Simulation summary

LiCa<sub>2</sub>BiSe<sub>4</sub> (space group No. 10)
functional: r2SCAN+rVV10
shortest Li–Se bond length: 2.84 Å
shortest Bi–Se bond length: 2.90 Å
shortest Ca–Se bond length: 2.90 Å

Ni<sub>4</sub>Pd<sub>2</sub>Pt<sub>3</sub> (space group No. 12)
functional: r²SCAN
shortest Ni–Pd bond length: 2.56 Å
shortest Ni–Pt bond length: 2.59 Å

Co<sub>2</sub>Ni<sub>3</sub>Ir (space group No. 12)
functional: r²SCAN
nearest-neighbour spacing d(Co–Co): 2.42 Å
nearest-neighbour spacing d(Ni–Ni): 2.43 Å
shortest Co–Ni bond length: 2.44 Å
shortest Co–Ir bond length: 2.54 Å

TiCrGaC (space group No. 186)
functional: r²SCAN
shortest Cr–C bond length: 2.01 Å
shortest Ti–C bond length: 2.09 Å
shortest Cr–Ga bond length: 2.67 Å

ZrNi<sub>5</sub>Si (space group No. 123)
functional: r²SCAN
shortest Ni–Si bond length: 2.28 Å
shortest Zr–Ni bond length: 2.63 Å

KNiInCl<sub>6</sub> (space group No. 149)
functional: r2SCAN+U+rVV10
shortest Ni–Cl bond length: 2.42 Å
shortest In–Cl bond length: 2.52 Å
shortest K–Cl bond length: 3.07 Å

C<sub>15</sub>H<sub>9</sub>F<sub>3</sub>O<sub>2</sub> (space group No. 4)
functional: r2SCAN+rVV10
shortest C–H bond length: 1.08 Å
shortest C–O bond length: 1.22 Å
shortest C–F bond length: 1.34 Å
nearest-neighbour spacing d(C–C): 1.38 Å

La<sub>3</sub>CuAu<sub>2</sub> (space group No. 65)
functional: r²SCAN
shortest La–Cu bond length: 3.19 Å
shortest La–Au bond length: 3.22 Å

V<sub>3</sub>RhAu (space group No. 107)
functional: r²SCAN
shortest V–Rh bond length: 2.50 Å
nearest-neighbour spacing d(V–V): 2.52 Å
shortest V–Au bond length: 2.71 Å

Mn<sub>2</sub>FeRh<sub>9</sub> (space group No. 123)
functional: r²SCAN
shortest Fe–Rh bond length: 2.66 Å
nearest-neighbour spacing d(Rh–Rh): 2.66 Å
shortest Mn–Rh bond length: 2.68 Å

Y6GaSe2S3 (space group C2/m)
functional: r²SCAN
shortest Y–S bond length: 2.78 Å
shortest Y–Ga bond length: 2.81 Å
shortest Y–Se bond length: 2.90 Å

C<sub>12</sub>H<sub>36</sub>Cl<sub>2</sub>P<sub>4</sub>W (space group No. 121)
functional: r2SCAN+rVV10
shortest C–H bond length: 1.09 Å
shortest C–P bond length: 1.83 Å
shortest W–P bond length: 2.46 Å
shortest W–Cl bond length: 2.47 Å

BaPdScTe<sub>3</sub> (space group No. 11)
functional: r2SCAN+rVV10
shortest Pd–Te bond length: 2.65 Å
shortest Sc–Te bond length: 2.89 Å
shortest Ba–Te bond length: 3.45 Å

InCrO<sub>4</sub>Cl (space group No. 12)
functional: r²SCAN
shortest Cr–O bond length: 1.63 Å
shortest In–O bond length: 2.13 Å
shortest In–Cl bond length: 2.51 Å

Ag<sub>3</sub>ZrBr<sub>7</sub> (space group No. 8)
functional: r2SCAN+rVV10
shortest Zr–Br bond length: 2.51 Å
shortest Ag–Br bond length: 2.61 Å

ZnAl<sub>5</sub>S<sub>8</sub> (space group No. 216)
functional: r²SCAN
shortest Al–S bond length: 2.30 Å
shortest Zn–S bond length: 2.32 Å

NaPdH<sub>2</sub>F<sub>8</sub> (space group No. 2)
functional: r2SCAN+rVV10
shortest H–F bond length: 0.95 Å
shortest Pd–F bond length: 1.85 Å
shortest Na–F bond length: 2.27 Å

RhBiP (space group No. 14)
functional: r²SCAN
shortest Rh–P bond length: 2.34 Å
shortest Bi–P bond length: 2.67 Å

Tl<sub>3</sub>Sc<sub>3</sub>TiSe<sub>8</sub> (space group No. 166)
functional: r2SCAN+rVV10
shortest Ti–Se bond length: 2.61 Å
shortest Sc–Se bond length: 2.69 Å
shortest Tl–Se bond length: 3.23 Å

K<sub>4</sub>TlF<sub>5</sub> (space group No. 87)
functional: r²SCAN
shortest K–F bond length: 2.63 Å
shortest Tl–F bond length: 2.69 Å

Cs3In2Br7 (space group I4/mmm)
functional: r2SCAN+rVV10
shortest In–Br bond length: 2.81 Å
shortest Cs–Br bond length: 3.56 Å

K<sub>2</sub>ThPuSe<sub>4</sub> (space group No. 10)
functional: r2SCAN+rVV10
shortest Th–Se bond length: 2.91 Å
shortest Pu–Se bond length: 2.99 Å
shortest K–Se bond length: 3.26 Å

MgCuIn2 (space group P4mm)
functional: r²SCAN
shortest Mg–Cu bond length: 2.73 Å
shortest Cu–In bond length: 2.79 Å
nearest-neighbour spacing d(In–In): 3.11 Å

TiSiSe (space group No. 129)
functional: r²SCAN
nearest-neighbour spacing d(Si–Si): 2.42 Å
shortest Ti–Se bond length: 2.65 Å